Calculated properties

Within PET-OMAD-S (machine-learned potential), MgTiN₂ (R3̄m) (+1% biaxial strain in the (0001) plane) is found to have an energy relative to the unstrained cell of 3.110 meV/atom and a mean in-plane stress, positive in tension of 5.073 GPa.
Within LDA, InGa₂P₂Sb (Imm2) (-1.5% uniaxial strain along [010]) is found to have an energy relative to the unstrained cell of 1.836 meV/atom and a uniaxial stress, positive in tension of -1.608 GPa.
Within PET-OMAD-S (machine-learned potential), iridium oxide (P4₂/mnm) (-1.2% biaxial strain in the (110) plane) is found to have an energy relative to the unstrained cell of 6.916 meV/atom and a mean in-plane stress, positive in tension of -9.001 GPa.
Mg2Cd5STe6 (R3m) (+2.4% biaxial strain in the (0001) plane) was studied in PBEsol, where its energy relative to the unstrained cell equals 7.979 meV/atom and its mean in-plane stress, positive in tension equals 1.615 GPa.
Within MACE-MPA-0 (machine-learned potential), Hf2ZrN (Cmmm) (-1.2% uniaxial strain along [010]) is found to have an energy relative to the unstrained cell of 1.477 meV/atom and a uniaxial stress, positive in tension of -2.201 GPa.
SrZrSi₂O₇ (C2) (+2% biaxial strain in the (001) plane, other dimensions held) was studied in PET-OMAD-S (machine-learned potential), where its energy relative to the unstrained cell equals 9.653 meV/atom and its mean in-plane stress, positive in tension equals 5.808 GPa.
HgZnSSe (P3m1) (+2% biaxial strain in the (0001) plane) was studied in PET-MAD-S 1.6+D3(BJ) (machine-learned potential), where its energy relative to the unstrained cell equals 5.394 meV/atom and its mean in-plane stress, positive in tension equals 1.761 GPa.
rhombohedral lithium niobate (R3c) (+1% biaxial strain in the (0001) plane, other dimensions held) was studied in PET-OMat-S+D3(BJ) (machine-learned potential), where its energy relative to the unstrained cell equals 1.718 meV/atom and its mean in-plane stress, positive in tension equals 2.488 GPa.
Within Stillinger-Weber (force field), HgZnCdSe3 (Cc) (+2% uniaxial strain along [010], other dimensions held) is found to have an energy relative to the unstrained cell of 2.961 meV/atom and a uniaxial stress, positive in tension of 1.827 GPa.
gallium antimonide (+2.25% shear strain between [110] and [001]) was studied in vdW-DF-C09, where its energy relative to the unstrained cell equals 1.579 meV/atom and its shear stress equals 0.817 GPa.
Within rVV10, TaGaSeCl₄ (C2) (-1% uniaxial strain along [100]) is found to have an energy relative to the unstrained cell of 0.178 meV/atom and a uniaxial stress, positive in tension of -0.210 GPa.
Within r2SCAN, SnSi₅ (I4̄m2) (+1.5% uniaxial strain along [001]) is found to have an energy relative to the unstrained cell of 1.786 meV/atom and a uniaxial stress, positive in tension of 1.742 GPa.
alpha-cristobalite SiO2 (P41212) (+2% biaxial strain in the (100) plane, other dimensions held) was studied in BKS (force field), where its energy relative to the unstrained cell equals 1.693 meV/atom and its mean in-plane stress, positive in tension equals 0.977 GPa.
Na₂LaBiTeS₃ (Pm) (+1% uniaxial strain along [001]) was studied in r2SCAN+rVV10+SOC, where its energy relative to the unstrained cell equals 0.458 meV/atom and its uniaxial stress, positive in tension equals 0.555 GPa.
ordered CdS₀.₇₅Se₀.₂₅ (I4/mmm) (+2% uniaxial strain along [100], other dimensions held) was studied in MACE-MPA-0 (machine-learned potential), where its energy relative to the unstrained cell equals 2.763 meV/atom and its uniaxial stress, positive in tension equals 1.963 GPa.
In3GaSe4 (R3m) (+3% biaxial strain in the (0001) plane, other dimensions held) was studied in r2SCAN+D3(BJ)-ATM, where its energy relative to the unstrained cell equals 14.64 meV/atom and its mean in-plane stress, positive in tension equals 2.573 GPa.
ScGaAl₂N₄ (P3m1) (-0.5% uniaxial strain along [0001]) was studied in r2SCAN+D3(BJ)-ATM, where its energy relative to the unstrained cell equals 0.236 meV/atom and its uniaxial stress, positive in tension equals -1.302 GPa.
K2NiF4-type Ca2SiO4 (I4/mmm) (+4.5% shear strain between [001] and [100]) was studied in vdW-DF3-opt1, where its energy relative to the unstrained cell equals 7.076 meV/atom and its shear stress equals 4.755 GPa.
ordered In₀.₅Al₀.₅P (I4̄2d) (+3% biaxial strain in the (001) plane) was studied in GFN1-xTB (tight binding), where its energy relative to the unstrained cell equals 11.61 meV/atom and its mean in-plane stress, positive in tension equals 2.537 GPa.
Mg₂Ga₃AlO₈ (R3m) (-0.75% biaxial strain in the (0001) plane) was studied in r2SCAN, where its energy relative to the unstrained cell equals 1.472 meV/atom and its mean in-plane stress, positive in tension equals -3.165 GPa.
BAlAs₂ (Pmm2) (+3% biaxial strain in the (001) plane) was studied in PET-OMat-S+D3(BJ) (machine-learned potential), where its energy relative to the unstrained cell equals 15.96 meV/atom and its mean in-plane stress, positive in tension equals 4.521 GPa.
Y2Ru2Zn (Immm) (+3.6% shear strain between [010] and [100]) was studied in PET-MAD-S 1.6 (machine-learned potential), where its energy relative to the unstrained cell equals 3.571 meV/atom and its shear stress equals 1.605 GPa.
Within r2SCAN, half-Heusler ScPtSb (F-43m) (-3% biaxial strain in the (110) plane, other dimensions held) is found to have an energy relative to the unstrained cell of 38.62 meV/atom and a mean in-plane stress, positive in tension of -10.32 GPa.
Within r2SCAN, Ca3N2 (P-3m1) (+2.4% biaxial strain in the (10-10) plane, other dimensions held) is found to have an energy relative to the unstrained cell of 9.038 meV/atom and a mean in-plane stress, positive in tension of 3.334 GPa.
Within optB88-vdW, delafossite YCuO₂ (R3̄m) (-2% uniaxial strain along [11-20]) is found to have an energy relative to the unstrained cell of 3.065 meV/atom and a uniaxial stress, positive in tension of -3.022 GPa.
10H-ZnS (P63mc) (-0.75% biaxial strain in the (11-20) plane) was studied in PBEsol, where its energy relative to the unstrained cell equals 0.932 meV/atom and its mean in-plane stress, positive in tension equals -1.030 GPa.
Ag2InGaSe2Te2 (C2) (+2% biaxial strain in the (001) plane) was studied in PBEsol, where its energy relative to the unstrained cell equals 5.512 meV/atom and its mean in-plane stress, positive in tension equals 1.542 GPa.
chalcopyrite copper gallium sulfide (I4̄2d) (-3% uniaxial strain along [110], other dimensions held) was studied in r2SCAN, where its energy relative to the unstrained cell equals 8.046 meV/atom and its uniaxial stress, positive in tension equals -4.707 GPa.
Within PBEsol, Ca₆S₅Se (C2/m) (-3% uniaxial strain along [100], other dimensions held) is found to have an energy relative to the unstrained cell of 7.522 meV/atom and a uniaxial stress, positive in tension of -3.616 GPa.
Within PBEsol, ordered BaS₀.₅Se₀.₅ (R3̄m) (-0.8% uniaxial strain along [0001]) is found to have an energy relative to the unstrained cell of 0.323 meV/atom and a uniaxial stress, positive in tension of -0.352 GPa.
Within PET-OMat-S (machine-learned potential), ordered Cd₀.₅Hg₀.₅S (P3m1) (+2.4% biaxial strain in the (0001) plane, other dimensions held) is found to have an energy relative to the unstrained cell of 10.75 meV/atom and a mean in-plane stress, positive in tension of 2.554 GPa.
Within PBEsol+D3(BJ), cubic perovskite CsHgF₃ (-3.6% biaxial strain in the (111) plane) is found to have an energy relative to the unstrained cell of 7.453 meV/atom and a mean in-plane stress, positive in tension of -1.814 GPa.